glassy TiSi$_2$O$_6$, one H2O molecule, at one cell's bottleneck, in a ring of 1 Ti, 5 Si and 6 O atoms, centred 1.7 Å from the nearest atom of the undisturbed glass, closest contact H to O 1.68 Å by transition-state theory on r2SCAN+rVV10 (remark: not checked against measurements; a learned potential made the glass; may hold only below about 10^-4 Pa; uncertain by an order of magnitude or more; a real film may be far more permeable) -> log₁₀ gas permeability in mol·m/(m²·s·Pa), that cell, dilute limit, 25 °C -21.9
amorphous indium gallium zinc oxide with an atomic ratio of In:Ga:Zn = 1:3:6, Zn atom (bonded to 4 O at 1.92 to 2.16 Å), quenched structure 5, no defects by r2SCAN with semicore states (remark: such values missed their lab check; a learned potential made the glass) -> QCC C_Q for Zn-67 33.2 MHz